DFT results

ordered Hf₀.₅Zr₀.₅O₂ in Pc, Mg_{Hf}, spin magnetic moments of 1 and 0 μB in charge states -1 and -2, respectively by HISS + one-dimensional multiphonon theory with HSE06 coupling (remark: one charge is never the lowest (negative U); the host also self-traps holes; from an extrapolated curve; near or past the s-wave limit, so it only shows fast capture; such values missed their lab check badly, and real capture can be far faster) → direct NMP hole capture cross section, 300 K, charge state -2 7.7e-13 cm²
zinc-blende SiGe in F-43m, vacancy of Si, an ordered alloy, net spin 2 μB at charge 0 and 3 μB at charge -1, in a metastable form at charge 0 by HISS + one-dimensional multiphonon theory with HSE06 coupling (remark: the spin is unsure; from an extrapolated curve; other routes probably dominate; such values missed their lab check badly, and real capture can be far faster) → direct NMP hole capture cross section, 300 K, charge state -1 4.5e-18 cm²